First-principles data

With r2SCAN, we obtain for the Co-Fe-Al-Ga compound Co₄Fe₂AlGa [Pmmn] (2 + 2 superlattice) a net moment of 1.28 μB per atom. Calculations on TiCoSi (titanium cobalt silicide) [Pnma] with HSEsol yield a volume of 12.4 Å³ per atom. With PET-MAD-S 1.6 (machine-learned potential), we obtain for BaSrMgZnN [Pmmm] (3 + 3 superlattice) an energy of formation of -0.40 eV per atom. Calculations on rhombohedral Bi [R3̄m] with LDA yield a density of states within about 0.4 eV of the Fermi level of 0.224 states/eV per atom. With revTPSS, we obtain for Cu2C2N2SeS [Pm] (1 + 1 superlattice) (remark: doubtful: it includes the strain energy of another functional's geometry) an energy of formation of 0.29 eV per atom. Calculations on the Fe-Co-Ni-Ir compound Fe₂CoNi₂Ir₇ [Cmmm] (1 + 1 superlattice) with HSE06 yield a calculated band gap of 0.00 eV. With PET-OMat-S (machine-learned potential), we obtain for FeCo3Ga2 [Cmmm] an elastic Debye temperature of 420.9 K. With r2SCAN, we obtain for FeAuGa2 [Pmma] (remark: doubtful) an energy of formation of -0.04 eV per atom. Calculations on ordered Zn₀.₅Cd₀.₅Se [R3m] (2 + 2 superlattice) with PBEsol yield a density of 5.521 g/cm³, a mean distance to the nearest neighbour of 2.507 Å, a lattice constant a of 4.133 Å, a lattice constant c of 40.95 Å, a mean distance from Zn to its 4 nearest neighbours of 2.483 Å and a mean distance from Cd to its 4 nearest neighbours of 2.604 Å. With PBEsol, we obtain for Fe3Ni3C2 [P312] (2 + 2 superlattice) a density of 7.957 g/cm³, a mean distance to the nearest neighbour of 1.877 Å, a lattice constant a of 4.562 Å, a lattice constant c of 8.513 Å, a mean distance from Fe to its 2 nearest neighbours of 1.895 Å and a mean distance from Ni to its 2 nearest neighbours of 1.867 Å. With r2SCAN+D3(BJ), we obtain for a sheet of HfSSe an energy of formation of -1.65 eV per atom. With LDA (VWN), we obtain for Li₂Lu₂Pd₂SiGe [R3m] (1 + 1 superlattice) a mean electron mass of 0.36 electron masses. Calculations on a two-dimensional (2D) nanosheet of MgSnSi₂O₆ with rev-vdW-DF2 (remark: doubtful) yield an electron affinity of 1.57 eV. Calculations on Po₃As₂ [R3̄m] with r2SCAN+D3(BJ) yield an energy of formation of 0.08 eV per atom. Calculations on a two-dimensional (2D) nanosheet of Ti₂PSe₂ (two layers, turned 180°, Se over P) with r2SCAN yield a work function of 5.44 eV. Calculations on InP (indium phosphide) [P4₂/mnm] with mBJ yield a mean electron mass of 0.13 electron masses. In experiments on InP (zincblende, F-43m), the electron mass is 0.08 m_e (298 K). With r2SCAN, we obtain for the Hf-Pd-Ru-Cu compound HfPdRuCu [P4/mmm] (1 + 1 superlattice) a density of states within about 0.4 eV of the Fermi level of 0.565 states/eV per atom. With LDA, we obtain for fluorite-type PtAl₂ [Fm3̄m] a density of states within about 0.4 eV of the Fermi level of 0.387 states/eV per atom. With r2SCAN, we obtain for the Sr-Ag-In-Sn compound SrAgIn₂Sn [I4mm] a density of states within about 0.4 eV of the Fermi level of 0.228 states/eV per atom. With PBEsol, we obtain for BaSrMg₂P₂H₂ [P3m1] (1 + 1 superlattice) an energy of formation of -0.82 eV per atom. Calculations on the Ni-Cu-Pb compound Ni₂CuPb [Pmmn] with r2SCAN yield a calculated band gap of 0.00 eV. With r2SCAN, we obtain for Mn₂FeIr₂CoAl₂ [P4̄m2] (remark: doubtful: the cell's symmetry or starting geometry may have kept it from a lower structure) an energy of formation of -0.50 eV per atom. With HSE06, we obtain for the Nb-In compound Nb₃In [Pm3̄n] (remark: doubtful: it includes the strain energy of another functional's geometry) an energy of formation of -0.05 eV per atom. With SCAN+rVV10, we obtain for HfVTe₄ (hafnium vanadium telluride) [P3̄m1] (1 + 1 superlattice) a net moment of 0.21 μB per atom.